Calculations on a V_O-V_O pair in monoclinic ZrO2 (charge +1, spin 1/2, on the O site with 4 Zr at a mean 2.21 Å and the O site with 3 Zr at a mean 2.09 Å, about C1 symmetry, nucleus: Zr with 6 O at 2.05 to 2.18 Å, 4.14 Å from the atom with the most spin) with PBEsol on HSE06 geometries (remark: hardly checked against measurements for such a metal; the orbital term is left out, and may be large; the isotropic part lacks core polarization) yield a Zr-91 spin-dipolar hyperfine constant A_dip (A∥ = A_iso + 2A_dip) of -9.04 MHz.

Calculations on the point defect Sb_Hf in ordered Hf0.5Zr0.5O2 in Pc (polar orthorhombic phase, Hf and Zr in alternate (001) planes, charge -2, spin 1/2, about C1 symmetry, nucleus: Zr with 7 O at 2.08 to 2.29 Å, 3.33 Å from the atom with the most spin) with HSE06 (remark: hardly checked against measurements for such a metal; this charge is never the stable one; a lower, rearranged state exists; the orbital term is left out, and may be large; the isotropic part lacks core polarization) yield a Zr-91 spin-dipolar hyperfine constant A_dip (A∥ = A_iso + 2A_dip) of -8.90 MHz.